Simulation summary

CsFrH$_2$O$_2$ [Cm] / GGA-PBEsol / Hill shear modulus: 11.01 GPa / Young's modulus (Voigt–Reuss–Hill average): 28.54 GPa / ΔE$_{mix}$ vs. Cmc21 FrHO and Cmc21 CsHO: 1.200 meV per atom / Poisson's ratio (Hill): 0.296 / longitudinal sound speed in the polycrystalline material: 2.526 km s⁻¹ / isotropic aggregate V$_S$: 1.360 km s⁻¹
MoN$_7$Ti$_4$Zr$_2$ [C2/m] / MS0 / electronic DOS in a window of about ±0.4 eV centered on the Fermi energy: 0.413 states/eV per atom
PdPt$_2$Si$_4$ (11$\bar{2}$0) surface [R$\bar{3}$m], 9.6 Å thick film / HISS (remark: doubtful: it includes the strain energy of another functional's geometry) / E$_{surf}$: 1.34 J m⁻²
Ga$_4$Rh [P$\bar{4}$2$_1$c] / BLYP / electronic DOS in a window of about ±0.2 eV centered on the Fermi energy: 0.292 states/eV per atom